Ca3Pm2UN6 [C2/m] | r²SCAN | number of electrons in occupied 5d states per Pm atom 1.6 | mean energy of the filled promethium 5d states measured from the valence band edge -1.71 eV | number of electrons in occupied 6d states per U atom 2.0 | mean energy of the filled uranium 6d states measured from the valence band edge -2.25 eV | number of electrons in occupied 5f states per U atom 2.6 | mean energy of the filled uranium 5f states measured from the valence band edge -0.98 eV
PaPdPN [P4/nmm] | r²SCAN | number of electrons in occupied 3p states per P atom 3.5 | DOS-weighted average of E − E_F over occupied P 3p states -3.79 eV | number of electrons in occupied 2p states per N atom 3.6 | DOS-weighted average of E − E_F over occupied N 2p states -3.80 eV
Cs2Mg3H8 [C2/m] | r²SCAN | number of electrons in occupied 5p states per Cs atom 6.0 | mean energy of the filled cesium 5p states measured from the valence band edge -7.89 eV | number of electrons in occupied 1s states per H atom 1.7 | mean energy of the filled hydrogen 1s states measured from the valence band edge -1.50 eV
Na6TlSb4 [C2/c] | r2SCAN+rVV10 | number of electrons in occupied 6s states per Tl atom 1.5 | DOS-weighted average of E − E_F over occupied Tl 6s states -6.72 eV | number of electrons in occupied 6p states per Tl atom 1.9 | number of electrons in occupied 5s states per Sb atom 1.7 | DOS-weighted average of E − E_F over occupied Sb 5s states -9.00 eV | number of electrons in occupied 5p states per Sb atom 4.0